Calculated properties

AgCdBr₄ (P2/m, monoclinic) was studied in r2SCAN+rVV10, where its net magnetic moment μ equals 0.00 μB per atom.